Si(CN₂)₂ in Pn-3m by r²SCAN (remark: has imaginary modes) => phonon ω_min (imaginary modes negative) -65 cm^-1, phonon cutoff frequency 2478 cm^-1
CsSnF3 in Pnma, electrons by HSE06 + spin-orbit coupling => Seebeck coefficient at 900 K and a carrier concentration of 1e+18 cm⁻³ -739 uV/K, Seebeck coefficient at 900 K and a carrier concentration of 1e+19 cm⁻³ -541 uV/K, Seebeck coefficient at 900 K and a carrier concentration of 1e+20 cm⁻³ -344 uV/K, Seebeck coefficient at 900 K and a carrier concentration of 1e+21 cm⁻³ -154 uV/K
calcium magnesium germanide CaMgGe in P-62m, free holes by r2SCAN + spin-orbit coupling (remark: The undoped crystal's own electrons and holes change the coefficient by 10 μV/K or more up to 10¹⁸ per cm³ at 300 K, up to 10¹⁹ at 600 K and up to 10²⁰ at 900 K, and the second set's often at heavier doping and lower temperature too. Those values, of which some even have their sign reversed, hang on the gap, and on giving electrons and holes the same relaxation time. r2SCAN usually makes a gap too narrow. HSE06 gives these bands a gap of 0.24 eV) => highest power factor normalised by the relaxation time at 300 K with a Seebeck coefficient of magnitude no less than 100 microvolts per K 2.9 ×10¹⁰ W/(m K² s), highest power factor normalised by the relaxation time at 600 K with a Seebeck coefficient of magnitude no less than 100 microvolts per K 13 ×10¹⁰ W/(m K² s)
cesium sodium indium fluoride Cs₂NaInF₆ in Fm-3m by r²SCAN => ν of the strongest IR band 182 cm^-1, intensity of the strongest IR band 655 km/mol, total integrated IR intensity 1691 km/mol, wavenumber of the highest-lying longitudinal polar phonon 465 cm^-1
BaCa2F6 in C2/m by r²SCAN => phonon cutoff frequency 475 cm^-1, maximum longitudinal phonon frequency at the Gamma point 475 cm^-1, average phonon frequency 222 cm^-1, Debye temperature from the mean phonon frequency 425 K, largest phonon band gap 0 cm^-1, ZPE 41.2 meV atom⁻¹
Ce₃AgGeS₇ in P6₃, for T = 600 K by r²SCAN => lattice thermal conductivity 0.99 W/m·K, phonon thermal conductivity of the isotopically pure crystal 1.0 W/m·K, lattice thermal conductivity including grain-boundary scattering (100 nm grains) 0.86 W/m·K, phonon thermal diffusivity Dph 0.56 mm²/s, constant-volume heat capacity 1.78 MJ/(m³ K), heat-capacity-weighted anharmonic linewidth-to-frequency ratio in percent 4.8
Cd4SeS3 in R3m by r2SCAN and r2SCAN+rVV10 (remark: signs depend on the cell's orientation) => ionic contribution to the electro-optic coefficient r33 -1.16 pm/V, ionic contribution to the electro-optic coefficient r22 -0.88 pm/V, ionic contribution to the electro-optic coefficient r13 0.62 pm/V, ionic contribution to the electro-optic coefficient r51 0.60 pm/V
Cu15Si4-type Li₁₅Ge₄ by r²SCAN => phonon energy at which the cumulative resistivity at 77 K reaches 50% of its total 14 meV
lithium hafnium fluoride Li₂HfF₆ in P-31m by r²SCAN => one-dimensional rms displacement of Li atoms at 0 K 0.087 Å, one-dimensional rms displacement of Hf atoms at 0 K 0.031 Å, one-dimensional rms displacement of F atoms at 0 K 0.062 Å
scandium nickel silicide Sc₃Ni₄Si₄ in Immm by r²SCAN => percentage change in lattice constant a for a volume change of 1% 0.34, percentage b-axis strain at 1% volumetric strain 0.32, linear strain along c (%) per 1% increase in volume 0.34
CaLa2Te4 in I-42d by r2SCAN+rVV10 and r2SCAN (remark: signs depend on the cell's orientation) => piezoelectric coefficient d14 -12.3 pC/N, piezoelectric coefficient d36 -14.1 pC/N
CdGaSbTe in R3m, negative charge carriers (e⁻) by HSE06 + spin-orbit coupling => maximum power factor per unit relaxation time (PF/τ) at 300 K 1.6 ×10¹⁰ W/(m K² s), maximum power factor per unit relaxation time (PF/τ) at 600 K 5.9 ×10¹⁰ W/(m K² s), maximum power factor per unit relaxation time (PF/τ) at 900 K 13 ×10¹⁰ W/(m K² s)
thulium vanadium oxide Tm₂V₂O₇ in Fd-3m by r2SCAN+U and HSE06 => ε∞ 5.49, lattice contribution to the static dielectric constant 117, index of refraction (n) 2.34, birefringence magnitude 0.000, normal-incidence reflectivity from ε∞ 0.161, electronic polarizability 17.4 Å³ per formula unit
perovskite NdMnO₃, for T = 300 K by r2SCAN+U => lattice thermal conductivity 6.6 W/m·K, phonon thermal conductivity of the isotopically pure crystal 6.6 W/m·K, lattice thermal conductivity including grain-boundary scattering (100 nm grains) 4.4 W/m·K, phonon thermal diffusivity Dph 2.4 mm²/s, constant-volume heat capacity 2.76 MJ/(m³ K), heat-capacity-weighted anharmonic linewidth-to-frequency ratio in percent 1.9
BaTe₂F₁₀ in C2/c, negative charge carriers (e⁻) by r2SCAN + spin-orbit coupling => maximum power factor per unit relaxation time (PF/τ) at 300 K 7.0 ×10¹⁰ W/(m K² s), maximum power factor per unit relaxation time (PF/τ) at 600 K 10 ×10¹⁰ W/(m K² s), maximum power factor per unit relaxation time (PF/τ) at 900 K 11 ×10¹⁰ W/(m K² s)
PtGeO₄ in C2/m by r2SCAN+rVV10 => heat capacity per unit mass at constant volume and 298 K 0.311 J/(g K)
In2TiO5 in Pnma by r²SCAN => pressure shift rate of the highest-frequency vibrational mode 3.0 cm-1/GPa, Grüneisen constant of the highest-frequency vibration 0.67, minimum mode Grüneisen parameter for frequencies at or above 50 cm-1 -0.7, bulk modulus B 181 GPa
NaTm(SO₄)₂ in P2₁/m by r²SCAN => S rms displacement from equilibrium along a, ⟨u_a²⟩^(1/2), at 298 K 0.086 Å, r.m.s. amplitude of vibration of sulfur parallel to the b axis at 298 K 0.087 Å, rms displacement of S along c at 298 K 0.090 Å, O rms displacement from equilibrium along a, ⟨u_a²⟩^(1/2), at 298 K 0.114 Å, r.m.s. amplitude of vibration of oxygen parallel to the b axis at 298 K 0.117 Å, rms displacement of O along c at 298 K 0.116 Å
demicheleite-(I) (BiSI) by r2SCAN+rVV10 => heat capacity per unit mass at constant volume and 298 K 0.195 J/(g K)
In₂(C₂O₄)(SeO₃)₂·4H₂O in P-1 by r2SCAN+rVV10 => average phonon frequency of the In atoms 160 cm^-1, average phonon frequency of the H atoms 1654 cm^-1, average phonon frequency of the C atoms 973 cm^-1, average phonon frequency of the Se atoms 262 cm^-1, average phonon frequency of the O atoms 447 cm^-1
LaNiBi in F-43m by r²SCAN => ε∞ 20.7, lattice contribution to the static dielectric constant 3.36, index of refraction (n) 4.55, birefringence magnitude 0.000, normal-incidence reflectivity from ε∞ 0.409, electronic polarizability 15.6 Å³ per formula unit
Sr5Mn5O13 in P4/m, at 300 K by r2SCAN+U => phonon frequency at 50% of cumulative κ_lat (grain size 100 nm) 75 cm^-1, phonon frequency at 90% of cumulative κ_lat (grain size 100 nm) 303 cm^-1
D022 TaPd3 in I4/mmm by PBEsol + spin-orbit coupling => phonon energy at which the cumulative resistivity at 77 K reaches 50% of its total 15 meV
NiAu2F8 in P21/c, at 300 K by r2SCAN+U => a-axis κph within one 100 nm crystallite 2.1 W/m·K, single-grain lattice thermal conductivity κl (b axis, 100 nm grain) 0.78 W/m·K, grain-interior phonon thermal conductivity parallel to c at 100 nm grain size 1.6 W/m·K